[RPBE//r²SCAN+rVV10] fluorinated wurtzite ZnO(10-10), with 11.9 F per nm², reaction Zn* + 2 F* + NH3(g) → Zn vacancy + ZnF(NH2)(g) + HF(g) at a top Zn atom (originally bonded to 4 F and 1 O), 1.34 nm² cell (remark: r2SCAN+rVV10 missed its lab check on which materials etch; the surface is metastable, as it has a lower form): energy change of the overall reaction per etched atom = 1.86 eV